## ScZnAl2 [P4/mmm]
r2SCAN meta-GGA results
cell volume per atom: 16.8 Å³/atom